Compound; System; Method; Remark; Valence band maximum below the vacuum level [eV]
Sn3Se5S; atomically thin sheet; GGA-PBE; doubtful; 6.1
MoSe2; atomically thin sheet; PBE0@PBE; -; 5.8
BiSbSeTe2; atomically thin sheet; WC; -; 4.4
PbCl2; sheet; revPBE; -; 7.2
ordered GaSe0.5S0.5; atomically thin sheet; r²SCAN+D3(BJ); doubtful; 6.4
HfSeO; sheet; r²SCAN; doubtful; 3.8
Sn2Ge2Se5S3; atomically thin sheet, isotropic in-plane strain of +1.2%; DFT-LDA; doubtful; 6.3
Sc2Se2Te; atomically thin sheet; r²SCAN; -; 5.7
HfSSe; atomically thin sheet; BLYP+SOC; -; 5.4
MoTe2; atomically thin sheet; DFT-LDA; -; 5.1
BiSBr; atomically thin sheet; GGA-PBE; -; 6.6
SnBiSbSe4; atomically thin sheet; WC; doubtful; 5.5
ordered Ge0.5Sn0.5Se2; atomically thin sheet, at the lattice parameters of ZrSnSe4; HSE; -; 6.5
GeSc2Te4; atomically thin sheet; HSE; -; 5.7
GeBi2Se2Te2; atomically thin sheet; DFT-LDA; doubtful; 4.6
MoS2; atomically thin sheet, uniaxial strain εyy = -1.6%, y in-plane and ⊥ shortest lattice vector; GGA-PBE; -; 5.9
Ti2N2FBr; atomically thin sheet; HSE; doubtful; 7.1
PbSeO3; atomically thin sheet, isotropic in-plane strain of -0.75%; GGA-PBEsol; -; 6.0
PtO2; atomically thin sheet; DFT-LDA; -; 7.1
SnPt2SSe5; sheet, +1% uniaxial strain in its plane, at right angles to a shortest lattice vector, other dimensions held; GGA-PBEsol; doubtful; 5.6
GeSb2S4; atomically thin sheet, uniaxial strain εyy = -1.2%, y in-plane and ⊥ shortest lattice vector; rev-vdW-DF2; doubtful; 5.2
PbBr2; atomically thin sheet, isotropic in-plane strain of +4.8%; BLYP; -; 6.7
BiSbS3; atomically thin sheet; GGA-PBE; doubtful; 6.2
GeBiSbTe4; atomically thin sheet, isotropic in-plane strain of +2%; HSE; doubtful; 5.1
WSe2; atomically thin sheet; GGA-PBEsol; -; 5.1
SbInSe2Te; atomically thin sheet; GGA-PBE; doubtful; 4.6
SnHgSeTe; sheet, +2.25% biaxial strain in its plane; GGA-PBEsol; doubtful; 5.0
Sc2SeTe2; atomically thin sheet; GGA-PBEsol; doubtful; 5.4
TiSSe; atomically thin sheet, at the lattice parameters of SnSSe; GGA-PBE; doubtful; 6.0
ordered In0.5Ga0.5S; atomically thin sheet, isotropic in-plane strain of +0.5%; optB86b-vdW; doubtful; 6.7
InGe2SbS5; atomically thin sheet; r²SCAN; doubtful; 5.4
ordered MoS1.5Se0.5; atomically thin sheet; HSE06@PBE; doubtful; 5.6